- pristine cobalt (0001) substrate, surface Co atom (bonded to 9 Co, and to S of the adsorbate; 0.1 Å above the adsorbate-free surface's top heavy atom) beside intact adsorbed thiophene, surface coverage 1.19 nm⁻²: PBEsol ΔSCF on r²SCAN+rVV10 geometries (remark: its lab check passed, but had no case like this; at best metastable, as a reacted form is lower; about the mean of a spin-split line) Co 2p3/2 core-level shift with respect to the substrate line -0.11 eV